crystal; symmetry; case; method; remark; result
amorphous InGaZnO_x (In/Ga/Zn molar ratio 1/1/4); -; O atom (neighbours Ga at 1.81 Å (which has 4 O), Zn at 1.86 Å (4 O), Zn at 2.03 Å (5 O)), undefected host, quenched structure no. 1, broadening width 1 eV, energies corrected to reproduce the experimental peak in ZnO; LAK with a full core hole on r2SCAN geometries; "not checked against measurements; a learned potential made the glass"; "O K-edge XANES peak height (absolute cross section, peak 1 of 3) 1.15 Mb; O K-edge XAS intensity at the top of peak 2 of 3 (as a cross section) 0.70 Mb; O K-edge absorption cross section at the 3rd of 3 peaks 0.44 Mb"
dissociative attachment of a free electron to HOF (gas phase, products OF⁻ and H); -; -; B2GP-PLYP-D3(BJ)//ωB97X-D3(BJ); not checked against measurements; thermodynamic threshold energy at 0 K 1.89 eV
wurtzite AlN with La on 33.3% of the cation sites; -; (0001) film at +3% biaxial strain, one quasi-random Al32La16N48 cell; r2SCAN; not checked against measurements; c-axis longitudinal speed of sound under open-circuit conditions 6.99 km/s
unsupported (101) thin film of I41/amd anatase TiO2 with a thickness of 4 metal-atom layers; -; 2×1 in-plane cell, uptake of 2 HF per face per 39 Å²; r2SCAN+rVV10; not checked against measurements; "effective coordination number in cation layer 1 from the surface, averaged over both faces 5.8; effective coordination number in cation layer 2 from the surface, averaged over both faces 5.9"
copper; Fm-3m; substitutional Pt dopant (Pt_Cu); PBEsol; this method missed its lab check; "relaxation volume 4.6 Å³; strain derivative of the formation energy under tensile biaxial strain in the (111) plane -62 meV/%; slope of defect formation energy vs. axial tensile strain, uniaxial stress in the [100] direction -8 meV/%"
Ni2Ge; Pnma; r2SCAN structure, axes b < a < c; HSE06; -; average Fermi velocity 6.28 ×10⁵ m/s
bare W(110) slab; -; "(cyclopentadienyl)tris(dimethylamido)hafnium adsorbed on a full inhibitor layer of methanethiol (bound by MeSH → CH3S* + ½ H2; 8.1 per nm²), less one molecule per cell,, 1.48 nm² slab cell, gas phase at 10 Pa"; transition-state theory on rev-vdW-DF2//r2SCAN+rVV10; "not checked against measurements; its electronic state is in doubt; the reference layer relaxed to a lower form; with estimated vibrations"; log10(θ) at adsorption-desorption equilibrium for the intact molecule, 250 °C, reactions ignored -10.3
adlayer of atomic Si on Ni/Si-terminated NiSi(010) (axes b < a < c); -; 1.16 nm² of surface per periodic cell; optB88-vdW//rev-vdW-DF2; not checked against measurements; "average formation energy per adsorbate with respect to SiH4 and H2 gases, 0.9 adsorbates/nm² -0.34 eV; average formation energy per adsorbate with respect to SiH4 and H2 gases, 3.5 adsorbates/nm² -0.35 eV; average formation energy per adsorbate with respect to SiH4 and H2 gases, 6.9 adsorbates/nm² -0.36 eV; average formation energy per adsorbate with respect to SiH4 and H2 gases, 13.9 adsorbates/nm² -0.25 eV"
diamond-cubic germanium; Fd-3m; substitutional B dopant (B_Ge), at the experimental lattice parameter, q = -1, point group Td; PBEsol; -; average B–Ge bond length (4 bonds of the defect B, 64-site supercell, single k-point) 2.142 Å
isolated neutral Nb–W atom pair; -; lowest-energy state found, zero impact parameter, as a function of c.m. collision energy; scalar-relativistic ωB97M-V; not checked against measurements; "distance of closest approach r0 at E = 300 eV 0.935 Å; distance of closest approach r0 at E = 1000 eV 0.706 Å; distance of closest approach r0 at E = 3000 eV 0.520 Å"
aqueous conversion of [Co(C10H12N2O8)(H2O)]²⁻ (capped trigonal prismatic, quartet, ligand bound by 2 amine N and 4 carboxyl O) to [Co(C10H12N2O8)]²⁻ (octahedral, quartet, ligand bound by 2 amine N and 4 carboxyl O); -; "balanced by liquid water; ligand, in any protonation state: ethylenediaminetetraacetate"; ωB97M-V/SMD//B3LYP-D4 with 12 explicit outer waters and a learned potential's vibrations; "not checked against measurements; unsure by about 10 kJ/mol"; ΔG° at 25 °C 25.0 kJ/mol
substitutional nitrogen impurity (N_O) in amorphous InGaZnO4; -; where the host O had one 1.83 Å bond to Ga and three bonds to In of 2.11, 2.18 and 2.27 Å; HISS; "a learned potential made the glass; not checked against measurements, and a related check on crystals missed; a single hole may be bound too weakly; one site in one model"; defect correlation energy U_eff -0.40 eV
electron-induced dipolar dissociation of gaseous LaO(OH) into O⁻ and La(OH)⁺; -; -; r2SCAN-D4//ωB97X-D3(BJ); not checked against measurements; thermodynamic threshold energy at 0 K 11.12 eV
MeNH2 adsorbed on Si(100)-(2×1), with one Cl on each dimer atom; -; not dissociated, surface concentration 0.85E14 cm-2; ωB97M-V//r2SCAN+rVV10; not checked against measurements; adsorption energy (negative if bound) -0.47 eV
rutile germania; -; vacancy-mediated F diffusion on the O sublattice, path: the lowest for long-range travel along one line, charge +3; PBEsol; "the pair may not be bound; a rival form or path lies close; not checked against measurements"; "lowest principal component of the activation elastic dipole tensor, transition state minus the orientation average of the ground state (positive if the crystal expands) -9.0 eV; intermediate principal value of the saddle-point elastic dipole tensor relative to the orientation-averaged ground state (positive = expansive) 7.0 eV; ΔP_max, largest principal elastic dipole of the transition state after subtracting the orientation-averaged ground-state dipole (positive for dilatation of the crystal) 13.5 eV"
gaseous styrene; -; -; B2GP-PLYP-D3(BJ)//ωB97X-D3(BJ); -; "vertical ionization energy 8.49 eV; first adiabatic ionization energy 8.31 eV"
aqueous conversion of [FeF2(OH)(H2O)]⁻ (distorted tetrahedral, quintet) to [FeF2(OH)]⁻ (trigonal planar, quintet); -; balanced with H2O(l); LC-ωPBE-D3(BJ)/SMD//B3LYP-D4 with no outer waters; not checked against measurements; ΔG° at 25 °C -9.7 kJ/mol
the gas-phase dissociative ionization e⁻ + SiMe(NHMe) → Si(NHMe)⁺ + CH3 + 2 e⁻; -; -; PBE0-D3(BJ)//ωB97X-D3(BJ); not checked against measurements; thermodynamic threshold energy at 0 K 9.78 eV
hydroxylated α-Al2O3(0001) slab carrying 15.3 bridging OH groups per square nanometer of surface; -; "Cl atom (in Cl3Hf; bonded to Hf; accepting an H bond from O; Cl-Hf 2.40 Å; one of 2 alike) of the adsorbed product of the step O-H* + HfCl4 → O-HfCl3* + HCl, θ = 0.73 nm⁻²"; PBEsol ΔSCF on r2SCAN+rVV10 geometries; "its lab check passed, but had no case like this; the product may have lower forms"; binding energy Eb of the chlorine 2p3/2 level with respect to the vacuum level of the surface without adsorbates (calibrated to one measured line) 202.90 eV
β-silicon nitride; -; C–C defect pair (C_Si–C_Si), charge +1, spin 1/2, about Cs symmetry, nucleus: N with 1 C at 1.46 Å and 1 Si at 1.79 Å, with the most spin; HSE06; -; "smallest-magnitude principal value of the ¹⁴N hyperfine tensor -5.18 MHz; intermediate-magnitude principal value of the ¹⁴N hyperfine tensor -5.79 MHz; ¹⁴N HFC tensor principal value of greatest magnitude 114 MHz; part of the ¹⁴N hyperfine constant a_iso due to core-electron spin polarization -39.7 MHz"
adlayer of NH on Al-terminated γ-TiAl(110); -; 1.37 nm² of surface per periodic cell; r2SCAN+rVV10//rev-vdW-DF2; "not checked against measurements; the surface itself rearranges; the slab's lower magnetic state isn't used"; "average formation energy per adsorbate with respect to NH3 and H2 gases, 13.1 adsorbates/nm² -0.92 eV; average formation energy per adsorbate with respect to NH3 and H2 gases, 17.5 adsorbates/nm² -0.79 eV"
amorphous SiO2 with 4.1 OH per nm²; -; "N atom (in C2H8NOSi; bonded to 2 C and Si) of the adsorbed product of the step O-SiH(NMe2)2* + H2O → O-SiH(NMe2)(OH)* + HNMe2 (earlier: SiH(NMe2)3 binds at O-H and loses NMe2 as HNMe2), coverage 0.69 per nm²"; r2SCAN ΔSCF on r2SCAN+rVV10 geometries; "not checked against measurements; one small patch, and a learned potential made the glass; the surface is metastable, as it has a lower form; the product may have lower forms"; "ΔEB(N 1s) relative to gas-phase 3DMAS (N bound to 2 C and Si) 0.42 eV; N 1s BE shift (initial-state only, vs. N bound to 2 C and Si in (Me2N)3SiH gas) 0.81 eV; final-state (screening) part of the N 1s shift (relative to N bonded to 2 C and Si in gaseous SiH(NMe2)3) -0.39 eV"
Si-doped InP (F-43m, 6.25% of P sites substituted, 1.2×10²¹ cm⁻³); -; neutral dopants in a periodic supercell, lattice constants fixed at the undoped r2SCAN+rVV10 values, without SOC; HSE06 on r2SCAN geometries; not checked against measurements; "rigid-band EV − EF of the undoped host at the same hole density 0.284 eV; N(EF) of the undoped host with rigid bands at the same hole concentration 6.8e+21 per eV per cm³"
Co(CO)2(PH3)⁺ + NO⁻ channel in the electron-impact ion-pair dissociation of gas-phase Co(CO)2(NO)(PH3); -; -; B2GP-PLYP-D3(BJ)//ωB97X-D3(BJ); not checked against measurements; thermodynamic threshold energy at 0 K 8.13 eV